DFT results

1. Ga₃Sc (R-3m, #166): DFT-r2SCAN ε_2^inter(0.5 eV) 80, ε_2^inter(0.75 eV) 77, ε_2^inter(1 eV) 64, ε_2^inter(1.25 eV) 51, ε_2^inter(1.5 eV) 40, ε_2^inter(2 eV) 39
2. Bi₂Pd₉Y (P4/mmm, #123): DFT-r2SCAN ε_2^inter(0.5 eV) 44, ε_2^inter(0.75 eV) 57, ε_2^inter(1 eV) 41, ε_2^inter(1.25 eV) 33, ε_2^inter(1.5 eV) 28, ε_2^inter(2 eV) 30
3. AlLaNi (Pnma, #62): DFT-r2SCAN ε_2^inter(0.5 eV) 52, ε_2^inter(0.75 eV) 51, ε_2^inter(1 eV) 38, ε_2^inter(1.25 eV) 40, ε_2^inter(1.5 eV) 35, ε_2^inter(2 eV) 21
4. Mg₄NaPd₅ (P4/mmm, #123): DFT-r2SCAN ε_2^inter(3 eV) 6.4, ε_2^inter(5 eV) 3.7
5. MgIn2Ga (P4/mmm): DFT-r2SCAN ε_2^inter(3 eV) 5.9, ε_2^inter(5 eV) 1.2
6. Ca2NbIr3 (P63/mmc): DFT-r2SCAN ε_2^inter(3 eV) 17, ε_2^inter(5 eV) 8.0
7. AgAu₃Y (P2₁/m, #11): DFT-r2SCAN ε_2^inter(0.5 eV) 54, ε_2^inter(0.75 eV) 53, ε_2^inter(1 eV) 41, ε_2^inter(1.25 eV) 30, ε_2^inter(1.5 eV) 23, ε_2^inter(2 eV) 14
8. CuNb₂P (P2₁/m, #11): DFT-r2SCAN ε_2^inter(0.5 eV) 75, ε_2^inter(0.75 eV) 50, ε_2^inter(1 eV) 37, ε_2^inter(1.25 eV) 31, ε_2^inter(1.5 eV) 27, ε_2^inter(2 eV) 23
9. AuHfPd (Cmmm, #65): DFT-r2SCAN ε_2^inter(3 eV) 17, ε_2^inter(5 eV) 14
10. AlLiPtSc (F-43m, #216): DFT-r2SCAN ε_2^inter(3 eV) 15, ε_2^inter(5 eV) 4.4
11. IrMg₂P (Amm2, #38): DFT-r2SCAN ε_2^inter(0.5 eV) 9.9, ε_2^inter(0.75 eV) 18, ε_2^inter(1 eV) 21, ε_2^inter(1.25 eV) 20, ε_2^inter(1.5 eV) 25, ε_2^inter(2 eV) 15
12. Hf₄SiTe₅ (C2/m, #12): r²SCAN+rVV10 ε_2^inter(0.5 eV) 9.1, ε_2^inter(0.75 eV) 9.5, ε_2^inter(1 eV) 11, ε_2^inter(1.25 eV) 14, ε_2^inter(1.5 eV) 14, ε_2^inter(2 eV) 15